Calculated properties

an extra Cl atom in amorphous Ti42Si8N50 (in one cell, at the highest saddle of the easiest endless path, with nearby atoms Ti 2.24, Ti 2.37, Si 2.44, Ti 2.47, N 2.57 Å away, without zero-point energy) was studied in PBEsol on rescaled r²SCAN geometries (remark: not checked against measurements; a most stable site has a host atom moved to another place, and a lower one may have been missed; for H in metallic glasses such barriers are mostly above the measured ones; a learned potential made the glass), where its diffusion activation energy E<sub>D</sub> equals 3.72 eV.
the addition WO<sub>2</sub>Cl<sub>2</sub>(g) + HBr(g) → WO(OH)BrCl<sub>2</sub>(g) was studied in PBE0-D3(BJ)//ωB97X-D3(BJ) (remark: not checked against measurements; part of the path wasn't followed, so the barrier may be higher), where its ΔH‡ (298 K, singlet path, vs. separated reactants) equals 23.1 kJ/mol.